## InYO3 (space group P3m1)
PBEsol results
remark: doubtful: the cell is unstable against strain in DFT
elastic constant C11: 233.9 GPa
elastic constant C12: 171.4 GPa
elastic constant C13: 108.6 GPa
elastic constant C33: 174.2 GPa
elastic constant C44: 59.36 GPa